| compound | case | method | remark | result |
|---|---|---|---|---|
| H at an interstitial site in amorphous In-Ga oxide (In:Ga = 1:5 at. ratio) | number of atoms: 180, sample index: 6, Fermi level: CBM, reference: ½H$_{2}$ | HISS | a learned potential made the glass; not checked against measurements | formation energy at the most stable site in charge state +1 -0.39 eV; defect formation energy at the lowest-energy site (q = -1, only the hydride counted for q = -1) 0.08 eV |
| H at an interstitial site in amorphous In-Zn oxide (In:Zn = 5:1 at. ratio) | number of atoms: 174, sample index: 3, Fermi level: CBM, reference: ½H$_{2}$ | HSE06 (relaxed in HSE06) | a learned potential made the glass; not checked against measurements; includes a lasting rearrangement of the glass | ΔE$_{f}$ of OH adjacent to two trapped electrons at its lowest-energy site (q = -1) -0.77 eV |
| an O vacancy in amorphous InGaZnO4 | 168-atom sample no. 6, Fermi level at the conduction band minimum, against ½O2 | HSE06 hybrid DFT | a learned potential made the glass; not checked against measurements | formation energy at the most stable site in charge state +2 2.23 eV; formation energy at the most stable site in charge state 0 2.73 eV |
| hydrogen interstitial (H_i) in a-In-Ga-Zn-O with In:Ga:Zn = 1:3:2 | number of atoms: 168, sample index: 4, Fermi level: CBM, reference: ½H$_{2}$ | r2SCAN meta-GGA | a learned potential made the glass; not checked against measurements | formation energy at the most stable site in charge state +1 -0.95 eV; defect formation energy at the lowest-energy site (q = -1, only the hydride counted for q = -1) 0.69 eV; ΔE$_{f}$ of OH adjacent to two trapped electrons at its lowest-energy site (q = -1) 0.00 eV |
| hydrogen interstitial (H_i) in a-In-Ga-Zn-O with In:Ga:Zn = 2:2:1 | number of atoms: 168, sample index: 7, Fermi level: CBM, reference: ½H$_{2}$ | HISS | a learned potential made the glass; not checked against measurements; includes a lasting rearrangement of the glass | ΔE$_{f}$ of OH adjacent to two trapped electrons at its lowest-energy site (q = -1) -0.20 eV |
| hydrogen interstitial (H_i) in a-In-Ga-Zn-O with In:Ga:Zn = 3:1:2 | number of atoms: 168, sample index: 4, Fermi level: CBM, reference: ½H$_{2}$ | HISS | a learned potential made the glass; not checked against measurements; includes a lasting rearrangement of the glass | ΔE$_{f}$ of OH adjacent to two trapped electrons at its lowest-energy site (q = -1) -0.30 eV |
| hydrogen interstitial (H_i) in a-In-Ga-Zn-O with In:Ga:Zn = 2:1:2 | number of atoms: 161, sample index: 7, Fermi level: CBM, reference: ½H$_{2}$ | DD-PBE0 | a learned potential made the glass; not checked against measurements | formation energy at the most stable site in charge state +1 -1.03 eV; defect formation energy at the lowest-energy site (q = -1, only the hydride counted for q = -1) 0.42 eV |
| interstitial H in amorphous In-Ga-Zn oxide (In:Ga:Zn = 4:1:1) | 174-atom sample no. 1, Fermi level at the conduction band minimum, against ½H2 | HSE06 (relaxed in HSE06) | a learned potential made the glass; not checked against measurements; includes a lasting rearrangement of the glass | ΔE$_{f}$ of OH adjacent to two trapped electrons at its lowest-energy site (q = -1) 0.23 eV |